Simulation summary

HfGeO4 [Cmmm] by PBEsol -> mh* (harmonic average over directions) 1.673 m_0, shear modulus (VRH average) 115.5 GPa, E_Hill 297.2 GPa, Voigt-Reuss-Hill Poisson ratio ν_VRH 0.287, longitudinal sound velocity vl (polycrystalline) 6.998 km s⁻¹
WSSe, 2D form, uniaxial strain εxx = +1.5%, x ∥ shortest lattice vector by PBEsol -> strain energy Es 2.577 meV/atom, σ2D (uniaxial, tensile positive) 1.927 N/m